{"compound": "the gas-phase dissociation ReO(OMe) → ReO + OCH3", "method": "ωB97M-V//ωB97X-D3(BJ)", "remark": "not checked against measurements; a ground state's spin is unsure; lacks the spin-orbit correction", "BDE(0 K) [eV]": 4.63}
{"compound": "the gas-phase dissociation SiCl2I2 → SiClI2 + Cl", "method": "PBE0-D3(BJ)//ωB97X-D3(BJ)", "remark": "not checked against measurements", "BDE(0 K) [eV]": 4.30}
{"compound": "AlH + SH dissociation channel of the isolated AlH(SH) molecule", "method": "B2GP-PLYP-D3(BJ)//ωB97X-D3(BJ)", "remark": "not checked against measurements", "BDE(0 K) [eV]": 2.64}
{"compound": "unimolecular decomposition of NbOCl2(g) to NbCl2(g) and O(g)", "method": "r2SCAN-D4//ωB97X-D3(BJ)", "remark": "not checked against measurements", "BDE(0 K) [eV]": 7.45}